Calculated properties

| Compound | System | experiment | Theory | Remark | E_surf [J/m^2] |
|---|---|---|---|---|---|
| copper (Cu) | (110) surface plane, 19.3 Å film | Cu (Fm-3m): mean surface energy = 1.65 J/m² (solid-vapour) | PBEsol | doubtful: it includes the strain energy of another functional's geometry | 1.82 |